DFT results

compound & space group & system & functional & remark & result \\
\hline
*CH3CCH → *CH2CCH + *H on the N/Ti-terminated TiN(100) facet & - & - & rev-vdW-DF2 & not checked against measurements & reaction energy E_rxn, non-interacting separate adsorbates 0.16 eV \\
first transition state in the aqueous cleavage of the Si-C bond of Si(CH2SiH3)(OH)2-CH2SiH3 (a cluster model of SiC or SiCO) by water (helped by H2PO4⁻) & - & 3 further explicit waters, etchant at 1 mol/L, dissociative path; at this point: Si-C breaks and 2 H transfers & ωB97M-V/SMD//B3LYP-D4 & - & Si-C Wiberg bond order (bond to the leaving group) 0.50; intrinsic atomic orbital partial charge on the central silicon atom 1.77 e; IAO-derived partial atomic charge on the C being displaced -1.10 e \\
reaction SiCl(NH2)⁺(g) → SiCl(g) + NH2⁺(g) & - & - & ωB97M-V//ωB97X-D3(BJ) & not checked against measurements & ΔE_diss(0 K) 6.67 eV \\
wurtzite zinc(II) oxide & P6_3mc & N substituting for O, charge +1, spin 1, about C1 symmetry, nucleus: O with 4 Zn at 1.96 to 1.98 Å, 3.14 Å from the atom with the most spin & HSE & this charge is never the stable one & a_iso(¹⁷O) -2.62 MHz; ¹⁷O anisotropic HFCC A_aniso (A∥ = A_iso + 2A_aniso) -3.09 MHz; nuclear quadrupole coupling constant of ¹⁷O -0.51 MHz; electric field gradient asymmetry parameter 0.71; Voronoi atomic spin population ρ 0.032 electrons; l = 0 projected spin population in the atom's PAW sphere 0.001 electrons \\